Simulation summary

Compound	Symmetry	Case	Method	Remark	Result
MoBaAsO6	P312, #149	-	hybrid DFT (HSE06)	without LO-TO splitting	highest phonon wavenumber at q = 0 (without LO–TO splitting) 760 cm^-1
Sc4As3S	Cmmm, #65	-2% (001) biaxial strain	DFT-PBEsol	-	mean density of states in a window of roughly ±0.2 eV centred on EF 0.232 states/eV per atom; strain-induced change in total energy 9.994 meV atom⁻¹; average of the two in-plane principal stresses (tension taken as positive) -4.288 GPa